Computed values

* SiC (4H polytype, (000-1) face, H-covered), neutral S atom on C's site, computational cell spanning 0.98 nm^2: RPBE//r2SCAN+rVV10 (remark: r2SCAN+rVV10 missed its lab check; a state is metallic, and so sensitive to the k-mesh) segregation energy from the fifth atomic layer to the top atomic layer, with that site's H gone to the gas as ½ H2 (negative if favourable) -2.42 eV